## tetragonal ZnAu₂TiLa in I4̄m2
GGA-PBEsol results
min. optical phonon freq. at Γ (imag. as negative): 77.56 cm^-1

## orthorhombic Ir₂NiCr₃Zr₆ in Cmmm
r²SCAN results
min. optical phonon freq. at Γ (imag. as negative): 66.59 cm^-1

## tetragonal ZnSc₂GeN₄ in I4̄, +2.4% biaxial strain parallel to (110), zero out-of-plane strain
GGA-PBEsol results
min. optical phonon freq. at Γ (imag. as negative): 163.8 cm^-1
average high-frequency dielectric constant: 6.730
long-wavelength refractive index n∞ averaged over polarisation directions: 2.594

## scheelite hafnium germanate, +1.2% equibiaxial strain in (001)
r²SCAN results
min. optical phonon freq. at Γ (imag. as negative): 141.3 cm^-1
average high-frequency dielectric constant: 4.370
long-wavelength refractive index n∞ averaged over polarisation directions: 2.090
optical birefringence (extraordinary minus ordinary): -0.067

## trigonal Zn₃Cd₃S₂Se₄ in P3m1, +1.6% axial strain along [11̄00] at fixed cross-section
r²SCAN results
min. optical phonon freq. at Γ (imag. as negative): 24.93 cm^-1

## PdNi2In in P4/mmm
GGA-PBEsol results
min. optical phonon freq. at Γ (imag. as negative): 119.5 cm^-1

## Na2HfO3 in C2/c
r2SCAN+D3(BJ) results
min. optical phonon freq. at Γ (imag. as negative): 100.2 cm^-1
average high-frequency dielectric constant: 2.830
long-wavelength refractive index n∞ averaged over polarisation directions: 1.682

## BaCrF6 in R-3m
r²SCAN results
remark: doubtful: the run may have ended in a false, metastable or unconverged electronic or spin state
min. optical phonon freq. at Γ (imag. as negative): -638.9 cm^-1

## 3R-silver gallium oxide, [112̄0], [0001] shear strain component = +4.5%
LDA results
min. optical phonon freq. at Γ (imag. as negative): 82.29 cm^-1

## rhombohedral Zn₂Cd₂Be₃Te₇ in R3m
PET-OMAD-S (machine-learned potential) results
min. optical phonon freq. at Γ (imag. as negative): 21.19 cm^-1
average κL at 300 K: 6.561 W/m-K
lattice contribution to the thermal conductivity normal to the c axis at 300 K: 7.644 W/m-K
c-axis lattice thermal conductivity at 300 K: 4.394 W/m-K
isotropic average of the lattice thermal conductivity tensor at 300 K in the absence of isotopic disorder: 6.875 W/m-K

## orthorhombic YSF (yttrium fluorosulfide) in Pnma
r2SCAN+D3(BJ) results
min. optical phonon freq. at Γ (imag. as negative): 35.84 cm^-1
average high-frequency dielectric constant: 4.186
long-wavelength refractive index n∞ averaged over polarisation directions: 2.046

## rhombohedral As₄Se₃ (tetraarsenic triselenide) in R3̄m, at p = 4.5 GPa
r2SCAN+D3(BJ) results
min. optical phonon freq. at Γ (imag. as negative): 41.69 cm^-1

## pyrite-type SnO2 in Pa-3, -0.5% uniaxial strain along [111]
GGA-PBEsol results
min. optical phonon freq. at Γ (imag. as negative): 93.02 cm^-1

## cubic BeLiP in F4̄3m
GGA-PBEsol results
min. optical phonon freq. at Γ (imag. as negative): 449.7 cm^-1
average high-frequency dielectric constant: 8.270
long-wavelength refractive index n∞ averaged over polarisation directions: 2.876
optical birefringence (extraordinary minus ordinary): 0.000

## AgCu2I4 in P-42m, +2.4% biaxial strain in the (001) plane, other dimensions held
PET-MAD-S 1.6 (machine-learned potential) results
min. optical phonon freq. at Γ (imag. as negative): 42.70 cm^-1

## SrGeBr6 in Fm-3m
BEEF-vdW results
min. optical phonon freq. at Γ (imag. as negative): -43.60 cm^-1

## BeZn5S3Te3 in P3m1
r²SCAN results
min. optical phonon freq. at Γ (imag. as negative): 31.23 cm^-1
average κL at 300 K: 9.301 W/m-K
lattice contribution to the thermal conductivity normal to the c axis at 300 K: 10.78 W/m-K
isotropic average of the lattice thermal conductivity tensor at 300 K in the absence of isotopic disorder: 9.659 W/m-K

## hexagonal ZnTi₆As₂ in P6̄2m
GGA-PBEsol results
min. optical phonon freq. at Γ (imag. as negative): 123.5 cm^-1
e-ph resistivity at 300 K (I ∥ ab): 112.3 μΩ cm
300 K lattice-scattering resistivity along c: 25.77 μΩ cm
e-ph coupling constant: 0.342
average distance an electron travels between collisions at 300 K: 3.762 nm

## tetragonal GaMnTi in I4mm
PET-OMat-S (machine-learned potential) results
min. optical phonon freq. at Γ (imag. as negative): 191.3 cm^-1

## In5AlP4As2 in P3m1
PET-OMat-S (machine-learned potential) results
min. optical phonon freq. at Γ (imag. as negative): 32.16 cm^-1

## anti-rutile dititanium nitride, ε_[110] = -0.75%, uniaxial
GFN1-xTB (tight binding) results
min. optical phonon freq. at Γ (imag. as negative): -140.8 cm^-1

## cubic RhMn₃ in Pm3̄m
PET-OMat-S (machine-learned potential) results
min. optical phonon freq. at Γ (imag. as negative): 178.6 cm^-1

## orthorhombic GaFe₃ in Immm, ε_[010] = -1%, uniaxial
r²SCAN results
min. optical phonon freq. at Γ (imag. as negative): 143.2 cm^-1

## tetragonal InCuSr₂O₃Te in P4/nmm
GGA-PBEsol results
min. optical phonon freq. at Γ (imag. as negative): -84.58 cm^-1